Computed values

| Compound | Space group | Method | Remark | E_f [eV atom⁻¹] |
|---|---|---|---|---|
| tetragonal V5Mo3 | P4/mmm, No. 123 | MACE-MPA-0 (machine-learned potential) | - | -0.1 |
| Zr4Se3Te5 | Pm | HSE06+D3(BJ) | doubtful: it includes the strain energy of another functional's geometry | -1.2 |
| orthorhombic Ba4Ru3O10 | Cmce, No. 64 | WC | doubtful: it includes the strain energy of another functional's geometry | -2.2 |
| monoclinic SnGeSi4C4 | Cm, No. 8 | PBEsol | - | 0.2 |
| orthorhombic CsRbAu2 | Amm2, No. 38 | N12 | doubtful: it includes the strain energy of another functional's geometry | -0.1 |
| orthorhombic CaPb2Te3 | Immm, No. 71 | r2SCAN | - | -1.0 |
| tetragonal HfPd2Ag | P4/mmm, No. 123 | WC | doubtful: it includes the strain energy of another functional's geometry | -0.6 |
| Hf2TaNi | P4/mmm | r2SCAN | - | -0.2 |
| triclinic MoPt2Se2S3Te | P1, No. 1 | LDA | doubtful: it includes the strain energy of another functional's geometry | -0.4 |
| orthorhombic Ir3PtB8 | Fmm2, No. 42 | RPA@r2SCAN | - | 0.0 |
| CaScTiPt2 | I-4m2 | LDA | doubtful: it includes the strain energy of another functional's geometry | -0.9 |
| cubic AgBC4P4 | P-43m, No. 215 | HSE06 | - | 1.0 |
| orthorhombic Rb3NbSe2Te2 | Fmm2, No. 42 | r2SCAN+rVV10 | - | -1.1 |
| orthorhombic Ta6RhPt5 | Immm, No. 71 | optB86b-vdW | doubtful: it includes the strain energy of another functional's geometry | -0.6 |
| rhombohedral CoNiCu2 | R-3m, No. 166 | optB88-vdW | doubtful: it includes the strain energy of another functional's geometry | 0.1 |
| trigonal MgZn2P2 | P-3m1, No. 164 | MACE-MPA-0 (machine-learned potential) | - | -0.4 |
| monoclinic Ca5LaN4 | C2/m, No. 12 | HSE06 | doubtful: it includes the strain energy of another functional's geometry | -0.8 |
| Mo3N2 | R-3c | PBEsol | - | -0.4 |
| monoclinic TaMo2Si6 | C2/m, No. 12 | MACE-MPA-0 (machine-learned potential) | - | -0.5 |
| tetragonal Au2Cu | I4/mmm, No. 139 | MACE-MPA-0 (machine-learned potential) | - | 0.0 |
| Ti6CuTe2 | P-62m | HSE06 | - | -0.4 |
| monoclinic SrCa3S2Cl4 | Pm, No. 6 | rVV10 | - | -2.5 |
| tetragonal BaAu2Sn2 | P4/nmm, No. 129 | PBEsol | - | -0.6 |
| monoclinic Ge4Sn4SeS3Te4 | Pm, No. 6 | PBEsol | - | -0.3 |